First-principles data

[PBEsol] isolated gold adatom on the (111) surface of rhodium subjected to 3% tensile biaxial strain (remark: the same calculation in r2SCAN+rVV10 missed its lab check on metal adatoms): adsorption energy relative to the free atom (negative = bound) = -3.448 eV
[r²SCAN] InN (P63mc) with Sn on 6.25% of the In sites (2.0×10²¹ cm⁻³), periodic array of neutral dopants, at the undoped r2SCAN lattice, no spin-orbit coupling (remark: not checked against measurements): rigid-band EF − E_CBM of the pure host at equal electron concentration = 2.065 eV, DOS(EF) of the pristine host under equivalent rigid-band electron doping = 3e+21 per eV per cm³
[PBEsol] F-covered amorphous HfO₂ (6.7 F nm⁻²), band of the antisymmetric Hf-O stretch of O bonded to three Hf (mixed with the Hf-F stretch of F bonded to Hf; one mode per cell), cell area 1.2 nm² (remark: one small patch, and a learned potential made the glass): average bond length for the stretching mode = 2.012 angstrom
[HSE06 on r²SCAN geometries] OH-terminated a-Al₂O₃, reconstructed, then dosed with HF at 3.6 nm⁻², recoil ejection of AlF from the surface, kick along the outward normal to the entire AlF group with the ligands it shares with neighbours, 5 Al–O and 1 F–Al surface bonds, Al 3.63 Å beneath the top atom, cell area 1.11 nm², 0 K (remark: not checked against measurements; a learned potential made the glass): energy to remove a neutral AlF fragment to infinity without any relaxation = 14.02 eV
[r²SCAN+rVV10] bare NiSi(010), in the setting Pnma, whose b is the shortest axis, Cl atom (bonded to Si) of intact adsorbed SiCl2, coverage 0.89 per nm² (remark: the thin slab distorts; the surface is metastable, as it has a lower form; at best metastable, as a reacted form is lower): bond distance R(Cl–Si) = 2.06 angstrom, vertical position with respect to the top non-H surface atom prior to adsorption = 3.4 angstrom
[DD-RSH-CAM] wurtzite BeO (P63mc), Ca on Be's site: highest stable charge q = 1 e, lowest stable charge state q = -2 e
[ωB97X-D3(BJ)] gaseous CrCp(OH)⁺, quartet, cation of: (cyclopentadienyl)(hydroxo)chromium: Hirshfeld partial charge on chromium = 0.76 e, Cp ligand charge (Hirshfeld) = 0.36 e, hydroxo ligand Hirshfeld charge q(OH) = -0.12 e, Hirshfeld atomic spin population of chromium = 3.02, Hirshfeld spin on Cp = -0.03, unpaired spin population on the hydroxyl ligand from Hirshfeld analysis = 0.01
[r²SCAN+rVV10] amorphous SiO₂ with one OH group per six Si atoms (Si₃₆O₇₅H₆ model), one NO molecule, at one cell's bottleneck, in a ring of 6 Si and 6 O atoms, centred 1.96 Å from the nearest atom of the undisturbed glass, closest contact N to O 2.40 Å (remark: not checked against measurements; the glass is a bond-switching model; the search can miss sites where the gas takes an electron or reacts): Ea for permeation (highest transition state on the easiest route through the glass vs. the free gas) = 0.99 eV, migration energy Em (deepest site to the peak of the lowest-barrier path across the glass) = 1.33 eV, ZPE correction to the permeation barrier = 0.06 eV
[PBEsol on r²SCAN+rVV10 geometries] 8-formula-unit SrZrO₃ perovskite supercell with 6 Sn substituted for Zr, single SQS, zero stress, space group P21/m, pseudocubic axes a ≤ b ≤ c (remark: this method missed its lab check): ion-clamped dielectric constant in the a direction = 4.44, b-axis optical permittivity = 4.44, optical-frequency dielectric constant for E ∥ c = 4.40
[rev-vdW-DF2//r²SCAN+rVV10] ZnEt2 adsorbed on GaN(0001), with three F for every four top Ga atoms, coverage 0.95 per nm², reacted: split into ZnC2H5 (on F) and C2H5 (on Ga), 1 Zn-C bond opened (remark: not checked against measurements; the slab has an unscreened polarization field; other products may be lower): reactive adsorption energy from the gas (negative if exothermic) = -2.80 eV
[r²SCAN] a-InGaZnO (In:Ga:Zn = 1:2:1), O atom (bonded to 1 In, 1 Ga and 1 Zn; 3.31 Å from the defect) at an O vacancy (charge 0; the missing O was bonded to 1 In, 1 Ga and 1 Zn; nearest metals Ga at 1.6 Å, Zn at 1.8 Å, In at 2.5 Å, Zn at 3.2 Å and Ga at 3.3 Å) (remark: not checked against measurements; a learned potential made the glass; with the core hole its sign may differ): initial-state O 1s binding energy relative to the average for oxygen in the defect-free film = -0.12 eV, ΔEB(O 1s, initial state) with respect to the same site in the defect-free cell = -0.07 eV
[PW6B95-D3(BJ)//ωB97X-D3(BJ)] vapor-phase oxidative addition (OA) step CoCl₂ + CH₃OH → CoH(CH₃O)Cl₂ (remark: the same calculation in ωB97M-V missed its lab check on transition metals' reaction enthalpies; a species has a lower, rearranged form; a species is a high-lying doublet, not what would really form): H(products) − H(reactants) at 298 K = 219.6 kJ/mol